Calculated properties

When the reaction O-H* + Ru(tmm)(CO)3 → O-Ru(CO)3(tmm·H)* (Ru(tmm)(CO)3 = tricarbonyl(trimethylenemethane)ruthenium) at a full inhibitor layer of tris(dimethylamino)(methyl)silane (bound by SiMe(NMe2)3 + H* → SiC5H15N2* + C2H7N; 0.7 per nm²) on SiOCH, modeled as methylated amorphous SiO$_2$ with 2.8 Si-CH$_3$ and 1.4 OH per nm² (1.45 nm² supercell, gas pressure 10 Pa) is calculated with transition-state theory on ωB97M-V//r2SCAN+rVV10 (remark: not checked against measurements; one patch of a glass that a learned potential made; the slab may have a lower form; with estimated vibrations), the decadic logarithm of the rate coefficient in s⁻¹ for reaction out of the adsorbed state at 250 °C is -5.2.